First-principles data

crystal	system	functional	remark	net s spin on the atom (in its PAW sphere) [electrons]	net p spin on the atom (in its PAW sphere) [electrons]
underdense amorphous InGaZnO₄ of density 4.75 g/cm³	O atom (neighbours Ga at 1.79 Å (which has 3 O), Zn at 1.92 Å (4 O), In at 2.15 Å (5 O); 2.66 Å from the defect) at an O vacancy (charge +1; the missing O was bonded to 1 In and 2 Ga; nearest metals Ga at 1.9 Å, In at 2.2 Å, Ga at 2.6 Å, Zn at 3.2 Å and Zn at 3.3 Å)	DFT (r2SCAN)	a learned potential made the glass; this form is never the stable one in HSE06	0.006	0.056